{"formula": "EuCO3", "sg": "#186", "xc": "r2SCAN+rVV10", "mass per unit volume [g/cc]": 5.61, "energy relative to competing phases [meV/atom]": 31, "cohesive energy [eV atom⁻¹]": 6.14}
{"formula": "LiYSi", "sg": "P63/mmc", "xc": "r2SCAN", "formation energy from the elements [eV atom⁻¹]": -0.7}